Calculated properties

1. thermal NiCp2/HCHO ALD of Ni on Ni(111), doses: 10 Pa for 2 s then 100 Pa for 10 s, with 5 s purges: a mean-field microkinetic model on r2SCAN+rVV10//rev-vdW-DF2 (worse than guessing on published processes) (remark: this model missed its lab check; the model has no sink for the precursor's carbon, so any that stays limits growth; no growth of Ni, with solid C favoured; that may be false, as this functional puts deposition too far uphill) net Ni loading per cycle at T = 100 °C 0.00 atoms/nm², net Ni loading per cycle at T = 400 °C 0.022 atoms/nm²